{"formula": "GaSb(110)/Y interface", "xc": "r2SCAN with HSE06 band edges", "remark": "this method failed a lab check: a barrier's change between two contacts on one III–V crystal; this method failed a lab check: a barrier's change between two nitrides or other such compounds on Si or Ge", "n-SBH [eV]": 0.22, "p-SBH [eV]": 0.32}
{"formula": "Os(0001) on Al2SiO5(101) (andalusite structure)", "xc": "r2SCAN+rVV10 with HSE06 band edges", "n-SBH [eV]": 3.01}